Computed values

crystal; space group; method; calculated band gap [eV]
K₃Nb₃O₆(BO₃)₂; P31m; DFT-HSE06; 3.92
RhPd₁₄Sb; Amm2; DFT-HSE06; 0.00
Sc₂RuIrGa₄; Amm2; DFT-r2SCAN; 0.00
CoRuIr; Imm2; DFT-HSE06; 0.00
Fr₃Ca₂H₇; I4/mmm; DFT-HSE06; 3.75
Li2HfTiRh2Ge2; P-4m2; DFT-HSE06; 1.86
Sn₃Te₂Se; P3̄m1; DFT-HSE06; 0.00
C₂₀H₁₂CuN₂O₄; P2₁/c; DFT-HSE06; 3.50